Simulation summary

compound & space group & system & theory & PL band width W(300 K) for electron capture by the -1 state [eV] \\
\hline
Sr$_{2}$ZnS$_{3}$ & Pnma & vacant Zn site & r2SCAN with HSE06 band edges & 0.43 \\